DFT results

r2SCAN meta-GGA gives TiMnRh2 (space group P4/mmm) a density of 8.94 g/cc, an energy relative to the most stable decomposition products of 20 meV per atom, a cohesive energy (E_coh) of 5.43 eV per atom and a DOS(EF) of 0.24 per eV per atom.
r2SCAN meta-GGA gives ThPtIn (space group Pnma, #62) a shear modulus of elasticity of 30 GPa and a Young's modulus of elasticity of 83 GPa.
r2SCAN meta-GGA predicts that SrGdNiO4 (space group I4mm) has a density of 7.12 g/cc, an energy relative to the most stable decomposition products of 9 meV per atom, a cohesive energy (E_coh) of 5.74 eV per atom and a DOS(EF) of 0.12 per eV per atom.
r²SCAN+U gives Sr3Fe2W2O12 (space group R3, #146) a highest magnetic moment on any atom of 4.00 μB, a magnetization of 0.00 T and a lowest energy among non-FM spin configurations, referenced to FM of -30 meV per magnetic atom.
DFT (PBE) predicts that Rh2SF (space group P-6m2) has a V/N of 16 Å3/atom.
r²SCAN+U+rVV10 predicts that Cs2MnF5 (space group P4/mmm, #123) has a theoretical bandgap energy of 2.4 eV.
DFT (PBE) predicts that SrPt2Hg2 (space group I4/mmm) has a formation energy per atom of -0.4 eV per atom.
HSE06 hybrid DFT gives NaYBeS3 (space group Cmcm) a theoretical Eg^dir of 3.57 eV, a density of 2.83 g/cc and an energy relative to the most stable decomposition products of 100 meV per atom.
r²SCAN+U predicts that Ba4Fe4O9 (space group P2/m, #10) has a net magnetic moment μ of 0.0 μB/atom.
r²SCAN+rVV10 predicts that ReS2Br8 (space group C2/m, #12) has a V/N of 28 Å3/atom.
DFT (PBE) predicts that CsYZnTe3 (space group Cmcm, #63) has a theoretical bandgap energy of 1.4 eV.
r²SCAN+rVV10 predicts that Mg4MnN4F (space group I-4, #82) has a net magnetic moment μ of 0.2 μB/atom.
r²SCAN, on the structure from HSE06 gives Sr9P5N12 (space group C2/m, #12) an ion-clamped dielectric constant from the r2SCAN meta-GGA of 5.07.
r2SCAN meta-GGA gives CoFeF7 (space group P-1, #2) a density of 3.73 g/cc, an energy relative to the most stable decomposition products of 9 meV per atom and a cohesive energy (E_coh) of 3.89 eV per atom.
r²SCANh gives Sr2MgMn2P2O2 (space group I4/mmm, #139) a V/N of 17 Å3/atom.
r²SCAN+rVV10 gives NaH2SeI (space group Pmma) a V/N of 25 Å3/atom.
r2SCAN meta-GGA gives TeO3 (space group P6322, #182) (without spin polarization) a theoretical Eg^dir of 1.12 eV.
r2SCAN meta-GGA predicts that CsNaLi2(N3)4 (space group C2, #5) has a V/N of 16 Å3/atom.
r²SCAN+D4 predicts that LuSc2Te2Br5 (space group P-1) has a formation energy per atom of -1.8 eV per atom.
DD-r²SCANH with spin-orbit coupling gives elpasolite Cs2NaLaCl6 a smallest vertical gap relative to the band gap Eg, both from DD-r2SCANH of 0.00 eV.
In the lab, SrSO4 (α, rhombic, Pnma) shows a density of 3.96 g/cm³ (293 K). r2SCAN meta-GGA gives SrSO4 (space group F-43m, #216) a density of 3.36 g/cc, an energy relative to the most stable decomposition products of 254 meV per atom and a cohesive energy (E_coh) of 4.86 eV per atom.
r2SCAN meta-GGA gives Ba6AsN3 (space group P63/m, #176) a net magnetic moment μ of 0.0 μB/atom.
r2SCAN meta-GGA predicts that Sr3SiO5 (space group I4/mcm) has a formation energy per atom of -3.2 eV per atom.
r2SCAN meta-GGA predicts that NbCo2Si2 (space group I4/mmm) has a density of 7.05 g/cc, an energy relative to the most stable decomposition products of 121 meV per atom, a cohesive energy (E_coh) of 5.53 eV per atom and a DOS(EF) of 0.43 per eV per atom.